Ruddlesden-Popper Sr2TiO4, (001) film at +0.5% biaxial strain, space group I4/mmm, the ideal Ruddlesden-Popper cell's axes a ≤ b
functional: PBEsol on r2SCAN+rVV10 geometries
remark: this method missed its lab check
optical permittivity along a: 5.12
optical permittivity along b: 5.12
optical permittivity along c: 4.82

pristine Cu(111), N atom (bonded to 3 H, and to Cu of the surface) of intact adsorbed NH3, adsorbate coverage of 1.14 per nm²
functional: RPBE ΔSCF on r2SCAN+rVV10 geometries
core-level N 1s binding energy (from the Fermi level, calibrated to one measured line): 400.00 eV